First-principles data

the reaction Mo(CH2CHCH)Cp(CO)2* → MoCp(CO)2* + CH2CHCH* on Mo(110) / RPBE//rev-vdW-DF2 (remark: this method puts whole depositions too far uphill) / reaction energy with each species adsorbed separately -0.66 eV
surface reaction CH2CH* + O* ⟶ C2H2* + OH* on the Ru(10-15) slab / r2SCAN+rVV10//rev-vdW-DF2 (remark: not checked against measurements) / reaction energy with each species adsorbed separately -0.24 eV